The (11-20) surface of NaBeP (space group P63/mmc) (5.5 Å film) was studied in DFT-r2SCAN, where its surface energy equals 1.0 J m⁻².

Within HISS, Y5LaAs6(010) (space group C2/m, monoclinic) (t_film = 18.5 Å) is found to have a density of states within about 0.2 eV of the Fermi energy of 0.103 states/eV per atom.

Within DFT-r2SCAN, Nb8TaAl3Mo4 (space group Pm-3m) is found to have an E_f of -0.1 eV per atom.

hafnium germanate(010) (space group P21212, orthorhombic) (t_film = 10.0 Å) was studied in sX-LDA, where its E_vac − E_VBM equals 7.9 eV.

Ta5MoN6 (space group P-6) was studied in r2SCAN+SOC, where its density of states within about 0.4 eV of the Fermi energy equals 0.282 states/eV per atom.

P substituting for Sb in BaMg2SbBi (space group P3m1) (1 in 9) was studied in PET-OMat-S (machine-learned potential), where its substitution energy E_sub equals -0.1 eV.

W substituting for Ge in Bi2Ge3O9 (space group P63/m) (1 in 6) was studied in DFT-PBEsol, where its theoretical widest gap in the density of states around EF equals 1.822 eV and its theoretical energy gap between occupied and unoccupied states equals 1.822 eV.

ZrCs2Cl4Br2(110) (space group C2/m, monoclinic) (t_film = 12.7 Å) was studied in DFT-r2SCAN, where its surface energy equals 0.1 J m⁻².